Within PET-OMat-S (machine-learned potential), Pb3Zn2S2Te3 in Cm, No. 8 is found to have an arithmetic mean of the Voigt and Reuss shear moduli of 8.29 GPa, a Young's modulus (Voigt–Reuss–Hill average) of 21.57 GPa, a Hill-averaged Poisson ratio of 0.301, a polycrystalline longitudinal elastic wave velocity v_l of 2.181 km s⁻¹, a transverse wave speed c_T in a polycrystalline solid of 1.163 km s⁻¹ and a θ_D from the mean sound velocity of 121.2 K.

Within MACE-MPA-0 (machine-learned potential), Cs2IrClBr5 in I4mm, No. 107 is found to have an arithmetic mean of the Voigt and Reuss shear moduli of 5.32 GPa, a Young's modulus (Voigt–Reuss–Hill average) of 13.64 GPa, an elastic constant C11 of 17.05 GPa, an elastic constant C12 of 6.53 GPa, an elastic constant C13 of 7.51 GPa and an elastic constant C33 of 16.21 GPa.

NiRh3Al8 in Pm-3m, No. 221 was studied in MACE-MPA-0 (machine-learned potential), where its arithmetic mean of the Voigt and Reuss shear moduli equals 40.95 GPa, its Young's modulus (Voigt–Reuss–Hill average) equals 109.4 GPa, its highest Γ-point phonon frequency of the simulation cell equals 309.8 cm⁻¹, its mixing enthalpy with respect to Fm-3m RhAl2 and Fm-3m NiAl2 equals -0.443 meV atom⁻¹, its Hill-averaged Poisson ratio equals 0.335 and its polycrystalline longitudinal elastic wave velocity v_l equals 5.813 km s⁻¹.

Within PET-OMAD-S (machine-learned potential), TaNbV10 in C2/m, No. 12 is found to have an arithmetic mean of the Voigt and Reuss shear moduli of 19.93 GPa, a Young's modulus (Voigt–Reuss–Hill average) of 57.45 GPa, a highest Γ-point phonon frequency of the simulation cell of 272.0 cm⁻¹, a mixing enthalpy with respect to Cmmm NbV5 and Cmmm TaV5 of 0.716 meV atom⁻¹, a Hill-averaged Poisson ratio of 0.442 and a polycrystalline longitudinal elastic wave velocity v_l of 4.913 km s⁻¹.

Within MACE-MPA-0 (machine-learned potential), BaOsCoO6 in P312, No. 149 is found to have an arithmetic mean of the Voigt and Reuss shear moduli of 34.24 GPa, a Young's modulus (Voigt–Reuss–Hill average) of 90.78 GPa, an elastic constant C11 of 159.9 GPa, an elastic constant C12 of 76.03 GPa, an elastic constant C13 of 51.58 GPa and an elastic constant C33 of 119.3 GPa.

Within SevenNet-l3i5 (machine-learned potential), CrNi5 in P4/mmm, No. 123 is found to have an arithmetic mean of the Voigt and Reuss shear moduli of 79.38 GPa, a Young's modulus (Voigt–Reuss–Hill average) of 212.6 GPa, an elastic constant C11 of 361.1 GPa, an elastic constant C12 of 114.2 GPa, an elastic constant C13 of 184.8 GPa and an elastic constant C33 of 289.5 GPa.

Within PET-MAD-S 1.6 (machine-learned potential), BaLaZrTiN5 in I4/mmm, No. 139 is found to have an arithmetic mean of the Voigt and Reuss shear moduli of 57.28 GPa, a Young's modulus (Voigt–Reuss–Hill average) of 151.3 GPa, a highest Γ-point phonon frequency of the simulation cell of 796.3 cm⁻¹, a mixing enthalpy with respect to P4/mmm BaLaTi2N5 and P4/mmm BaLaZr2N5 of 3.538 meV atom⁻¹, a Hill-averaged Poisson ratio of 0.321 and a polycrystalline longitudinal elastic wave velocity v_l of 6.072 km s⁻¹.

Zn2Cd2STe3 in Cmm2 was studied in Stillinger-Weber (force field), where its arithmetic mean of the Voigt and Reuss shear moduli equals 24.36 GPa, its Young's modulus (Voigt–Reuss–Hill average) equals 63.97 GPa, its highest Γ-point phonon frequency of the simulation cell equals 399.0 cm⁻¹, its mixing enthalpy with respect to P-43m Cd4STe3 and P-43m Zn4STe3 equals 11.48 meV atom⁻¹, its Hill-averaged Poisson ratio equals 0.313 and its polycrystalline longitudinal elastic wave velocity v_l equals 4.005 km s⁻¹.

CuGa3AsPTe2 in I2_12_12_1, No. 24 was studied in PET-MAD-S 1.6+D3(BJ) (machine-learned potential), where its arithmetic mean of the Voigt and Reuss shear moduli equals 34.27 GPa, its Young's modulus (Voigt–Reuss–Hill average) equals 86.82 GPa, its highest Γ-point phonon frequency of the simulation cell equals 340.2 cm⁻¹, its mixing enthalpy with respect to P-4m2 CuGa3As2Te2 and P-4m2 CuGa3P2Te2 equals 1.261 meV atom⁻¹, its Hill-averaged Poisson ratio equals 0.267 and its polycrystalline longitudinal elastic wave velocity v_l equals 4.423 km s⁻¹.

Ni2Al5 in C2/c, No. 15 was studied in PET-OMat-S (machine-learned potential), where its arithmetic mean of the Voigt and Reuss shear moduli equals 44.87 GPa, its Young's modulus (Voigt–Reuss–Hill average) equals 118.3 GPa, its Hill-averaged Poisson ratio equals 0.318, its polycrystalline longitudinal elastic wave velocity v_l equals 6.375 km s⁻¹, its transverse wave speed c_T in a polycrystalline solid equals 3.294 km s⁻¹ and its θ_D from the mean sound velocity equals 450.5 K.

Within r²SCAN, K2RbAuBr2 in Imm2, No. 44 is found to have an arithmetic mean of the Voigt and Reuss shear moduli of 7.25 GPa, a Young's modulus (Voigt–Reuss–Hill average) of 18.58 GPa, a mixing enthalpy with respect to Immm Rb3AuBr2 and Immm K3AuBr2 of 3.810 meV atom⁻¹, a Hill-averaged Poisson ratio of 0.282, a polycrystalline longitudinal elastic wave velocity v_l of 2.518 km s⁻¹ and a transverse wave speed c_T in a polycrystalline solid of 1.388 km s⁻¹.

Within PET-OMat-S (machine-learned potential), Cs2NiCl5 in I4mm, No. 107 is found to have an arithmetic mean of the Voigt and Reuss shear moduli of 4.73 GPa, a Young's modulus (Voigt–Reuss–Hill average) of 12.17 GPa, an elastic constant C11 of 14.37 GPa, an elastic constant C12 of 5.87 GPa, an elastic constant C13 of 7.64 GPa and an elastic constant C33 of 15.32 GPa.

Ag2GaBO4 in I-4, No. 82 was studied in MACE-MPA-0 (machine-learned potential), where its arithmetic mean of the Voigt and Reuss shear moduli equals 31.48 GPa, its Young's modulus (Voigt–Reuss–Hill average) equals 87.14 GPa, its elastic constant C11 equals 179.8 GPa, its elastic constant C12 equals 108.2 GPa, its elastic constant C13 equals 106.0 GPa and its elastic constant C33 equals 139.1 GPa.

Within PET-OMat-S (machine-learned potential), TaNb5Ga2N2 in Amm2 is found to have an arithmetic mean of the Voigt and Reuss shear moduli of 79.53 GPa, a Young's modulus (Voigt–Reuss–Hill average) of 209.3 GPa, a highest Γ-point phonon frequency of the simulation cell of 592.9 cm⁻¹, a mixing enthalpy with respect to Cmcm Ta3GaN and Cmcm Nb3GaN of -4.054 meV atom⁻¹, a Hill-averaged Poisson ratio of 0.316 and a polycrystalline longitudinal elastic wave velocity v_l of 5.702 km s⁻¹.

Ta2Rh in I4/mcm, No. 140 was studied in PET-OMAD-S (machine-learned potential), where its arithmetic mean of the Voigt and Reuss shear moduli equals 54.61 GPa, its Young's modulus (Voigt–Reuss–Hill average) equals 151.2 GPa, its elastic constant C11 equals 304.4 GPa, its elastic constant C12 equals 193.9 GPa, its elastic constant C13 equals 154.3 GPa and its elastic constant C33 equals 355.1 GPa.

CaMgRu2O6 in P312, No. 149 was studied in HSEsol (remark: not the ground state; doubtful), where its arithmetic mean of the Voigt and Reuss shear moduli equals 55.49 GPa, its Young's modulus (Voigt–Reuss–Hill average) equals 145.4 GPa, its highest Γ-point phonon frequency of the simulation cell equals 720.4 cm⁻¹, its mixing enthalpy with respect to P6322 CaRuO3 and P6322 MgRuO3 equals -61.70 meV atom⁻¹, its Hill-averaged Poisson ratio equals 0.310 and its polycrystalline longitudinal elastic wave velocity v_l equals 6.290 km s⁻¹.